compound & symmetry & system & functional & remark & result \\
\hline
Ag$_7$Al & No. 139 & (100) slab, 8.1 Å thick film & LDA & - & density of states within about 0.2 eV of the Fermi level 0.353 states/eV per atom \\
ZrTiSn & No. 189 & - & r2SCAN & - & density of states within about 0.2 eV of the Fermi level 0.612 states/eV per atom \\
TiCoAl & No. 63 & (010) slab, 10.4 Å thick film & HSE06 & - & density of states within about 0.2 eV of the Fermi level 0.429 states/eV per atom \\
Co$_2$PtNi$_4$ & No. 44 & (010) slab, 3.5 Å thick film & AM05 & - & density of states within about 0.2 eV of the Fermi level 1.609 states/eV per atom; spin polarisation near the Fermi level -74.88 %; largest spin moment on one atom 1.922 μB \\
Ti$_6$NiAs$_2$ & - & film, in (10$\bar{1}$0) orientation,, around 12 Å in thickness, indices relative to the ordered structure's axes, outermost Ti exchanged for Hf & PBEsol & doubtful & density of states within about 0.2 eV of the Fermi level 0.973 states/eV per atom \\
PdIn & - & film, in (001) orientation,, ca. 10 Å thick, outermost indium exchanged for aluminum & PBEsol & - & density of states within about 0.2 eV of the Fermi level 0.298 states/eV per atom \\
Ti4Co & I4/m & (100) surface, 7.0 Å film & BLYP & - & density of states within about 0.2 eV of the Fermi level 1.290 states/eV per atom \\
RuCoNiAl & No. 119 & (100) slab, 3.6 Å thick film & r2SCAN & - & density of states within about 0.2 eV of the Fermi level 0.926 states/eV per atom; spin polarisation near the Fermi level -20.13 %; largest spin moment on one atom 1.840 μB \\
PdAuAg & - & (100) film, about 9 Å thick (on the ordered crystal's own axes) & r2SCAN & - & density of states within about 0.2 eV of the Fermi level 0.335 states/eV per atom \\
AgCuAl$_3$ & No. 164 & - & r2SCAN+SOC & - & density of states within about 0.2 eV of the Fermi level 0.240 states/eV per atom \\
ZrNb$_2$Mo & No. 123 & (110) slab, 6.8 Å thick film & HSE06 & - & density of states within about 0.2 eV of the Fermi level 0.903 states/eV per atom \\
Au3Cu2 & C2/m & (001) surface, 8.9 Å film & HSE06 & doubtful: the k-mesh, or the interpolation on it, may be too coarse & density of states within about 0.2 eV of the Fermi level 0.208 states/eV per atom \\
Mg$_2$Ni$_4$C & No. 141 & (001) slab, 11.2 Å thick film & BEEF-vdW & - & density of states within about 0.2 eV of the Fermi level 0.729 states/eV per atom \\
ScPdGa & No. 189 & - & TASK & - & density of states within about 0.2 eV of the Fermi level 0.545 states/eV per atom \\
SrMgAl$_4$ & No. 191 & (10$\bar{1}$0) slab, 12.0 Å thick film & r2SCAN & doubtful & density of states within about 0.2 eV of the Fermi level 0.391 states/eV per atom \\
La$_4$Ir$_2$Rh & No. 12 & (110) slab, 12.2 Å thick film & r2SCAN & - & density of states within about 0.2 eV of the Fermi level 0.673 states/eV per atom \\